| Compound | Symmetry | System | Theory | Remark | Result |
|---|---|---|---|---|---|
| Sc₆ZrN₇ | R3̄m | - | DFT-r2SCAN | - | net magnetic moment 0.00 μB/atom |
| W₄NiP₅ | P6₃/mmc | - | DFT-r2SCAN | - | volume 14.1 Å³/atom |
| TaNi₂Te₂ | P3̄m1 | - | DFT-r2SCAN | the magnetic order is undecided | largest atomic moment 0.20 μB; magnetisation 0.00 T; size of the spin polarisation at Fermi level 0.00 %; lead of parallel spins over the best other order -1 meV per magnetic atom |
| Cu₄Pt₃O₈ | R3̄m | temperature: 600, bands: hse06, carriers: holes, doping: 19 | AMSET without the carriers' screening of phonons (r2SCAN's bands fitted to HSE06's, with spin-orbit coupling) | - | mobility of holes at 600 K by AMSET 2 cm²/(V s); mobility of holes at 600 K by AMSET along the second-best axis 2 cm²/(V s); share of polar phonons in the pure crystal's scattering of holes at 600 K 98 %; rate at which polar phonons scatter holes in the pure crystal at 600 K 509.4 per ps; mobility with 10¹⁹ holes per cm³ at 600 K by AMSET 2 cm²/(V s); conductivity with 10¹⁹ holes per cm³ at 600 K by AMSET 3 S/cm |
| Rb₂Na₂Se | R3̄m | - | DFT-r2SCAN | - | density 2.19 g/cm³; cohesive energy 1.92 eV/atom; states at Fermi level 0.209 per eV per atom |
| CdZnAs₄ | P2₁/c | - | r2SCAN+rVV10 | - | net magnetic moment 0.00 μB/atom |
| Zn₂Ga₁₀SiAs₂Te₁₃ | P1 | - | DD-r2SCANH with spin-orbit coupling | - | excess of the least direct gap over the band gap by DD-r2SCANH 0.05 eV |
| SrO₂ | I4/mmm | - | PBE0 | - | static dielectric constant 13.6 |
| Na₂Mg₂Al(PO₄)₃ | Ibca | - | DFT-r2SCAN | - | net magnetic moment 0.00 μB/atom |
| Sb₂O₃F₃ | R32 | - | DFT-r2SCAN | - | net magnetic moment 0.00 μB/atom |
| BiIn2GaO5 | P-6m2 | - | DFT-r2SCAN | - | width of the clear window above the lowest plasmon 0.08 eV; width of the hyperbolic range of photon energy 0.87 eV; chroma C* 22; lightness L* 53; redness a* 10; yellowness b* -20 |
| Cd₂SeS | I4̄2d | - | DFT-r2SCAN | - | shear modulus 16 GPa; Young's modulus 44 GPa |